DFT results

Crystal & Symmetry & Method & Remark & Magnetization M [Bohr magnetons per atom] \\
\hline
La4GeTe4 & Cmce & r2SCAN+D4 & - & 0.00 \\
LiRh3O6 & P2/m & DFT (r2SCAN) & the magnetic order is undecided & 0.07 \\
CoGa2 & P4/mmm & r2SCAN+rVV10 & - & 0.00 \\
Y2RhPt5 & P-3m1 & DFT (r2SCAN) & the magnetic order is undecided & 0.04 \\
CdZnBe3S5 & P2_1 & HSEsol & - & 0.00 \\
HfZnGa11As13 & P1 & r2SCAN+rVV10 & - & 0.00 \\
Rb5Ti3ON5 & Ima2 & r2SCANh & - & 0.00 \\
Ir2Ga2Sn & Pcca & DFT (r2SCAN) & - & 0.00 \\
Si35C37 & Pm & hybrid DFT (HSE06) & - & 0.00 \\
Sr4AcAsSe4 & P4/nmm & r2SCAN+rVV10 & - & 0.00 \\
Li3FeO4 & P2/c & r2SCAN+U & - & 0.00 \\
ordered RbTe0.5Se0.5 & Pmmn & r2SCAN+rVV10 & - & 0.00 \\
alpha-GeTe & R3m & r2SCAN+D4 & - & 0.00 \\
Sr2MgCdAs2Se & P6_3mc & DFT (r2SCAN) & - & 0.00 \\
Ba5Mg19Ge12 & P-62m & DFT (r2SCAN) & - & 0.00 \\
Ni3IrSe8 & R-3 & DFT (r2SCAN) & - & 0.00 \\
Li3B4N4 & Immm & r2SCAN+rVV10 & - & 0.00 \\
BeGa2Se4 & I-42m & r2SCAN+rVV10 & - & 0.00 \\
RbIn4 & I4/mmm & DFT (r2SCAN) & - & 0.00 \\
GeS2 & P3_221 & r2SCAN+rVV10 & - & 0.00 \\
Sr2PdAu & Amm2 & DFT (r2SCAN) & - & 0.00 \\
ScMo3 & P4/nmm & DFT (PBEsol) & - & 0.00 \\
Sr13Nd3Al8Ta8O48 & P1 & DFT (r2SCAN) & 4f moments left out; the magnetic order is undecided & 0.00 \\
Ba2Be2ZrO6 & C2/m & DFT (r2SCAN) & - & 0.00 \\